DD-PBE0 on HSE06 geometries predicts that an interstitial Fe atom in GaN (gallium nitride) (charge +3, spin 5/2, about C3v symmetry, nucleus: Ga with 4 N at 1.88 to 2.06 Å and 1 Fe at 2.54 Å, 2.54 Å from the atom with the most spin, mean of 3 alike) (remark: the sign means little, as η is near 1) has a quadrupole coupling eQVzz/h of ⁶⁹Ga of -43.1 MHz.
r2SCAN on HSE06 geometries predicts that substitutional Cr on the Ga site in beta-gallium oxide (charge +1, spin 1, on the Ga site with 6 O at a mean 2.00 Å, about Cs symmetry, nucleus: Ga with 4 O at 1.83 to 1.86 Å, 3.33 Å from the atom with the most spin, mean of 2 alike) has a quadrupole coupling eQVzz/h of ⁶⁹Ga of 16.6 MHz and a net spin on the atom (in its Voronoi cell) of 0.005 electrons.